{"compound": "triclinic C18H12As4", "space_group": "P-1, no. 2", "method": "r2SCAN+D3(BJ)", "remark": "doubtful: the cells may differ in a second way, such as a distortion that only some of them made, so their differences needn't come from the stated change", "computed lowest direct band-gap energy E_dir [eV]": 1.298}
{"compound": "tetragonal LuPd4", "space_group": "I4/m, no. 87", "method": "r2SCAN", "formation energy [eV per atom]": -0.70}
{"compound": "cubic V4N", "space_group": "Pm-3m, no. 221", "system": "(110) biaxial strain, ε = +0.5%", "method": "MACE-MPA-0 (machine-learned potential)", "mean atomic volume [Å³/atom]": 12.3}
{"compound": "rhombohedral La2Pd", "space_group": "R-3m, no. 166", "method": "PBEsol", "N(E) within ~0.2 eV of EF [states/eV per atom]": 1.235, "avg. Fermi velocity vF [10⁵ m/s]": 3.620}
{"compound": "hexagonal AuRhSe2", "space_group": "P6_3/mmc, no. 194", "system": "[0001]–[11-20] shear strain: +4.5%", "method": "HSE06", "computed lowest direct band-gap energy E_dir [eV]": 1.651, "ΔE vs. the undeformed cell [meV/atom]": 2.109, "τ_shear [GPa]": 0.683}
{"compound": "hexagonal Zr5Ge3", "space_group": "P6_3/mcm, no. 193", "system": "(0001) biaxial strain, ε = +2%", "method": "MS1", "N(E) within ~0.4 eV of EF [states/eV per atom]": 0.497}
{"compound": "B27 TiSi", "system": "[010]–[001] shear strain: +4.5%", "method": "rev-vdW-DF2", "N(E) within ~0.2 eV of EF [states/eV per atom]": 0.315}
{"compound": "triclinic NbVPt14", "space_group": "P-1, no. 2", "method": "SevenNet-0 (machine-learned potential)", "mean atomic volume [Å³/atom]": 15.7}